DFT results

[r2SCAN] SrAu2Cd (#166), in the unit cell of SrAu2In (remark: doubtful): Drude plasma energy ħω_p along the c axis = 3.669 eV, ρ0λ along c = 30.19 10⁻¹⁶ Ω m²
[PBEsol] IrAuIn2 (#47): Drude plasma energy ħω_p along the c axis = 7.310 eV, direction-averaged resistivity scaling figure of merit (ρ0λ) = 11.32 10⁻¹⁶ Ω m², resistivity–mean free path product in the basal plane = 13.42 10⁻¹⁶ Ω m², ρ0λ along c = 8.624 10⁻¹⁶ Ω m², Hill-averaged Poisson ratio = 0.442, longitudinal acoustic velocity (polycrystalline average) = 3.379 km s⁻¹
[r2SCAN] BaNiGe (#129) (remark: doubtful): Drude plasma energy ħω_p along the c axis = 1.886 eV
[PBEsol] Sc2ZrGa (#123) (remark: doubtful): Drude plasma energy ħω_p along the c axis = 2.989 eV
[r2SCAN] VMoN (#129), in the unit cell of TaMoN (remark: doubtful): Drude plasma energy ħω_p along the c axis = 2.159 eV, ρ0λ along c = 43.35 10⁻¹⁶ Ω m²
[PBEsol] TaPt (#129): Drude plasma energy ħω_p along the c axis = 4.085 eV, direction-averaged resistivity scaling figure of merit (ρ0λ) = 11.97 10⁻¹⁶ Ω m², resistivity–mean free path product in the basal plane = 10.12 10⁻¹⁶ Ω m², ρ0λ along c = 18.86 10⁻¹⁶ Ω m², structural energy difference relative to the P4/mmm form = 50.05 meV per atom, Hill-averaged Poisson ratio = 0.343
[r2SCAN] HfPdNi2Ge2 (#99), (001) in-plane biaxial strain of +1% (remark: doubtful): Drude plasma energy ħω_p along the c axis = 2.894 eV
[r2SCAN] Al2Y (I4/mmm) (remark: doubtful): Drude plasma energy ħω_p along the c axis = 3.909 eV, ρ0λ along c = 19.39 10⁻¹⁶ Ω m²
[r2SCAN] YTiRuAg (P4mm) (remark: doubtful): Drude plasma energy ħω_p along the c axis = 3.624 eV
[PBEsol] WPtRu (#129) (remark: doubtful): Drude plasma energy ħω_p along the c axis = 2.982 eV
[PBEsol] SrAuAl3 (#107) (remark: doubtful): Drude plasma energy ħω_p along the c axis = 5.295 eV
[r2SCAN] BaAgGa3 (#107) (remark: doubtful): Drude plasma energy ħω_p along the c axis = 4.446 eV